Computed values

Cl atom loss from gaseous TiOCl2 to form TiOCl / CCSD(T)//ωB97X-D3(BJ) (remark: not checked against measurements; some of this molecule's thresholds have a large triples correction) / BDE at 0 K: 4.77 eV